{"compound": "Ti2TaIr", "space_group": "P4/mmm", "method": "PBEsol", "elastic constant C13 [GPa]": 147.6, "elastic constant C33 [GPa]": 248.8, "elastic constant C44 [GPa]": 115.5, "Poisson's ratio (Hill average)": 0.362}
{"compound": "Hf4Pt4ZnCd3", "space_group": "P-1", "method": "PBEsol", "density of states within about 0.4 eV of the Fermi level [states/eV per atom]": 0.411, "energy of mixing from HfPtZn and HfPtCd in the Cmcm structure [meV/atom]": 14.86}